We ran r²SCAN+rVV10 on diamond(111), with one H on each top C atom, after adsorbing 9.1 O per nm² (0.88 nm² cell) and found that its mean Bader atomic charge of added O coordinated to 1 C and 1 H is -1.17 e, its mean O–C interatomic distance for added O bonded to 1 C and 1 H is 1.441 Å and its mean O–H distance for added O bonded to 1 C and 1 H is 0.989 Å.
We ran r²SCAN+rVV10 on the hydroxylated (111) surface of MgO bearing 13.1 bridging OH groups per nm², following replacement of 9.8 of these groups per nm² with chlorine (0.92 nm² cell) (remark: a rebuilt layer, which a real surface needn't reach) and found that its Q$_{Bader}$ (mean) of added Cl bound to 2 Mg is -0.86 e and its mean length of the Cl-Mg bonds formed by added Cl with Mg coordination number 2 is 2.366 Å.
When SrO-terminated tetragonal SrTiO$_3$(001), hydroxylated and reconstructed, with bridging OH (two Sr each) and lattice OH, and Cl in place of 6.6 OH per nm² (1.21 nm² cell) is calculated with r²SCAN+rVV10 (remark: a rebuilt layer, which a real surface needn't reach), the Q$_{Bader}$ (mean) of added Cl bound to 2 Sr is -0.81 e and the mean length of the Cl-Sr bonds formed by added Cl with Sr coordination number 2 is 2.813 Å.
When OH/NH-terminated β-Si$_3$N$_4$(0001) (6.0/6.0 per nm²) after swapping 6.0 OH per nm² for Br (1.50 nm² cell) is calculated with r²SCAN+rVV10 (remark: the starting surface has a lower form), the Q$_{Bader}$ (mean) of added Br bound to 1 Si is -0.72 e and the mean length of the Br-Si bonds formed by added Br with Si coordination number 1 is 2.242 Å.